trigonal Mg3Nb6O11 (P-3m1, trigonal), tungsten-on-niobium substitution (WNb), 1 out of 12 by DFT (PBEsol) -> substitution energy 1.55 eV
tetragonal ScCoIn5 (P4/mmm, tetragonal), nickel-on-cobalt substitution (NiCo), 1 out of 4 by DFT (PBEsol) -> substitution energy -0.26 eV
tetragonal In4NPAs2 (P-42m, tetragonal), sulfur-on-arsenic substitution (SAs), 1 out of 8 by r2SCAN meta-GGA -> substitution energy -0.93 eV
monoclinic Nb4IrPd3Si4 (Pm, monoclinic), zirconium-on-niobium substitution (ZrNb) (site 3 of 4), 1 out of 8 by r2SCAN meta-GGA -> substitution energy -0.86 eV
scrutinyite (PbO2), lithium-on-lead substitution (LiPb), 1 out of 8 by DFT (PBEsol) -> substitution energy 3.78 eV
hexagonal HfZrCS (P-6m2, hexagonal), selenium-on-sulfur substitution (SeS) (next to 6 Hf), 1 out of 8 by r2SCAN meta-GGA -> substitution energy 0.84 eV
tetragonal SrCaRh2Ge2 (P4mm, tetragonal), scandium-on-calcium substitution (ScCa), 1 out of 4 by PET-OMAD-S (machine-learned potential) -> substitution energy -0.10 eV
cubic Sr2ZrGeO6 (Fm-3m, cubic), tin-on-germanium substitution (SnGe), 1 out of 4 by r2SCAN+D3(BJ)-ATM -> substitution energy 0.81 eV
AgCu7 (Fmmm), Zn substituting for Ag, 1 in 4 by DFT (PBEsol) -> substitution energy -0.69 eV
tetragonal VIr6Rh (P4/mmm, tetragonal), tantalum-on-vanadium substitution (Ta(V)), 1 out of 4 by HSE06 hybrid DFT -> substitution energy -0.63 eV
rhombohedral Y8Sb3Te4S (R-3m, rhombohedral), tin-on-antimony substitution (SnSb), 1 out of 6 by r2SCAN meta-GGA -> substitution energy 0.82 eV
tetragonal Ca2Ru3CoB4 (P-4m2, tetragonal), nitrogen-on-boron substitution (NB) (next to 4 Ru), 1 out of 16 by DFT (PBEsol) -> substitution energy 0.12 eV
BaYCuTe3 (Cmcm), As substituting for Te (6-fold site), 1 in 18 by r2SCAN meta-GGA (remark: doubtful) -> substitution energy 1.44 eV
trigonal GdPdCd (P31m, trigonal), platinum-on-palladium substitution (PtPd) (next to 6 Cd and 3 Gd), 1 out of 9 by DFT (PBEsol) -> substitution energy -0.31 eV
1T-SnSe2, lithium-on-tin substitution (LiSn), 1 out of 9 by DFT-LDA (remark: doubtful: it includes the strain energy of another functional's geometry) -> substitution energy 0.78 eV
hexagonal InGaS3 (P61, hexagonal), silicon-on-gallium substitution (SiGa), 1 out of 6 by r2SCAN+rVV10+SOC -> substitution energy 1.35 eV